water attack on cluster-modeled GaAs (Ga(OH)2(H2O)-AsH2) with Ga-As bond rupture in aqueous solution, hydrolyzed in pure water, 3 more waters included explicitly by ωB97M-V/SMD//B3LYP-D4 (remark: this method missed its lab check; no saddle was found, so a constrained structure stands in for it; includes the metal's uptake of water; the metal may hold too few waters) -> electronic energy of the second transition state relative to the separated reactants (Ga-As breaks) 56.0 kJ/mol
clean Si(001)-2×1, strained by −3.0% in its plane, reaction Ge (adatom) + Si (top layer) → Ge (top layer) + Si (adatom) (incorporation of an adatom), 2.22 nm² cell by HSE06-D3(BJ)//r²SCAN+rVV10 (remark: not checked against measurements) -> incorporation energy (negative if favourable) 0.07 eV
OH adsorbed on hydroxylated monoclinic HfO2(-111), with 2.3 terminal OH and 2.3 bridging OH per nm², molecular adsorption, coverage 0.76 nm⁻² by r²SCAN+rVV10 -> net Bader charge on the adsorbate -0.71 e, vacuum level shift on adsorption -0.25 eV, magnitude of the adsorbate's Hirshfeld spin moment 0.00 μB
beta-trisilicon tetranitride, S replacing N, N site surrounded by 3 Si atoms averaging 1.74 Å away, m_tot(q = -2) = 1 μB, m_tot(q = -3) = 0 μB, q = -3 not in its ground-state configuration by HISS (remark: it has rearranged away from the named sites; one charge is never the lowest (negative U); such values missed their lab check) -> relaxation energy (charge -2, from the geometry of charge -3) 1.16 eV, Huang Rhys factor (charge -2, from the geometry of charge -3) 30, effective phonon energy (charge -2, along the -2/-3 configuration coordinate) 33 meV, relaxation energy (charge -3, from the geometry of charge -2) 1.11 eV, Huang Rhys factor (charge -3, from the geometry of charge -2) 23, effective phonon energy (charge -3, along the -2/-3 configuration coordinate) 42 meV
elemental silver (Ag) in #225, freestanding 0.95 nm thick membrane with (111) surface orientation, made, 4 monolayers, 300 K, transport along [10-1] by r²SCAN (remark: not checked against measurements) -> ballistic conductance per width 11.5 G₀/nm, ballistic conductance per cross-sectional area 0.942 ×10¹⁵ S/m², ratio to the bulk's ballistic conductance per area 1.04, ratio to the bulk's conductivity (at the same constant relaxation time) 0.998
gas-phase reaction [Ag(OMe)]2 → 2 Ag(OMe) by a collision-limit estimate on ωB97M-V//PBE0-D3(BJ) (remark: not checked against measurements) -> log10 of an upper bound on the high-pressure rate constant in s⁻¹ (200 °C) -1.9, log10 of an upper bound on the high-pressure rate constant in s⁻¹ (300 °C) 1.6, log10 of an upper bound on the high-pressure rate constant in s⁻¹ (400 °C) 4.1
bare α-quartz SiO2(0001), closed by siloxane bridges, recoil ejection of O from the surface, single trajectory, topmost O bonded to 2 Si atoms of the slab and given 10.5 eV of kinetic energy along the outward normal, 1.44 nm² supercell, T = 0 K by r²SCAN molecular dynamics -> gain in potential energy (at 4.93 fs) 2.00 eV, gain in potential energy (at 10.93 fs) 5.48 eV, gain in potential energy (at 20.11 fs) 7.86 eV, gain in potential energy (at 33.93 fs) 8.78 eV, gain in potential energy (at 54.65 fs) 8.88 eV
In3AlAs4 in P-43m, interstitial H, an ordered alloy by DD-RSH-CAM -> distance from the H atom to its nearest neighbour, As (charge +1) 1.54 Å, distance from the H atom to its nearest neighbour, Al (charge -1) 1.68 Å